First-principles data

| compound | system | method | remark | activation energy of non-dissociative desorption at 250 °C (Arrhenius) [eV] | log10 of the first-order rate constant for molecular desorption in s⁻¹ at 150 °C | log10 of the first-order rate constant for molecular desorption in s⁻¹ at 250 °C | log10 of the first-order rate constant for molecular desorption in s⁻¹ at 350 °C | log10 of the first-order rate constant for molecular desorption in s⁻¹ at 450 °C |
|---|---|---|---|---|---|---|---|---|
| a-SiO2 with an OH site density of 4.1 sites/nm² | butanal adsorbed, lateral cell area: 1.45 nm² | transition-state theory on rev-vdW-DF2//r²SCAN+rVV10 | not checked against measurements; one patch of a glass that a learned potential made; the slab has a lower form | 1.03 | 5.7 | 8.1 | 9.6 | 10.8 |